Computed values

Formula, Space group, Theory, Result
NbTiC2, "R-3m, no. 166", DFT (r2SCAN), nearest neighbours (Ti–C) 2.19 Å; nearest neighbours (Nb–C) 2.22 Å
stannite Cu2MnSnSe4, I-42m, DFT (r2SCAN), nearest neighbours (Cu–Se) 2.42 Å; nearest neighbours (Mn–Se) 2.54 Å; nearest neighbours (Sn–Se) 2.58 Å
NiCoTe4, P2/m, r2SCAN+rVV10, nearest neighbours (Co–Te) 2.52 Å; nearest neighbours (Ni–Te) 2.55 Å
PdNiBa4, "C2/c, no. 15", r2SCAN+rVV10, nearest neighbours (Ba–Ni) 2.97 Å; nearest neighbours (Ba–Pd) 3.07 Å
CuTa2(P2O7)3, P21/c, DFT (r2SCAN), nearest neighbours (P–O) 1.46 Å; nearest neighbours (Cu–O) 1.95 Å; nearest neighbours (Ta–O) 1.95 Å
IrCoSr2Si2, "P-4m2, no. 115", r2SCAN+rVV10, nearest neighbours (Co–Si) 2.33 Å; nearest neighbours (Ir–Si) 2.33 Å; nearest neighbours (Sr–Si) 3.19 Å
zinc telluride (ZnTe), "R-3m, no. 166", r2SCAN+rVV10, nearest neighbours (Zn–Te) 2.64 Å
OsTlO3, "R-3, no. 148", r2SCAN+rVV10, nearest neighbours (Os–O) 1.96 Å; nearest neighbours (Tl–O) 2.51 Å
Ta3B2, "P4/mbm, no. 127", DFT (r2SCAN), nearest neighbours (B–B) 1.90 Å; nearest neighbours (Ta–B) 2.45 Å
RbOsH2Br8, P-1, r2SCAN+rVV10, nearest neighbours (H–Br) 1.48 Å; nearest neighbours (Os–Br) 2.44 Å; nearest neighbours (Rb–Br) 3.66 Å
Sr2N, P-3m1, r2SCAN+rVV10, nearest neighbours (Sr–N) 2.59 Å
cubic germanium(II) telluride, -, r2SCAN+rVV10, nearest neighbours (Ge–Te) 2.97 Å
PdSbTe3, "C2/m, no. 12", r2SCAN+rVV10, nearest neighbours (Pd–Te) 2.71 Å; nearest neighbours (Sb–Te) 2.89 Å
Na2HfI6, R-3, r2SCAN+rVV10, nearest neighbours (Hf–I) 2.86 Å; nearest neighbours (Na–I) 3.15 Å
MoKCl5, "C2/c, no. 15", r2SCAN+U+rVV10, nearest neighbours (Mo–Cl) 2.35 Å; nearest neighbours (K–Cl) 3.07 Å
HfMgN2, "R-3m, no. 166", DFT (r2SCAN), nearest neighbours (Hf–N) 2.20 Å; nearest neighbours (Mg–N) 2.28 Å
rhombohedral lanthanum gallium oxide, "R-3c, no. 167", DFT (r2SCAN), nearest neighbours (Ga–O) 1.98 Å; nearest neighbours (La–O) 2.43 Å
Cd8Te7Se, F-43m, r2SCAN+rVV10, nearest neighbours (Cd–Se) 2.69 Å; nearest neighbours (Cd–Te) 2.81 Å
Ga2Ti7O6, C2/m, DFT (r2SCAN), nearest neighbours (Ti–O) 1.91 Å; nearest neighbours (Ga–Ti) 2.63 Å
Fe5ZnO8, "F-43m, no. 216", DFT (r2SCAN), nearest neighbours (Fe–O) 1.90 Å; nearest neighbours (Zn–O) 1.95 Å
Ti2IBr3, "Pmn21, no. 31", r2SCAN+U+rVV10, nearest neighbours (Ti–Br) 2.71 Å; nearest neighbours (Ti–I) 2.90 Å
Nb7P4, "C2/m, no. 12", DFT (r2SCAN), nearest neighbours (Nb–P) 2.45 Å
PdNi2La6, "Immm, no. 71", DFT (r2SCAN), nearest neighbours (Ni–Ni) 2.58 Å; nearest neighbours (La–Ni) 2.69 Å; nearest neighbours (La–Pd) 2.97 Å
Nb2Y5O12, "C2/m, no. 12", DFT (r2SCAN), nearest neighbours (Nb–O) 1.95 Å; nearest neighbours (Y–O) 2.25 Å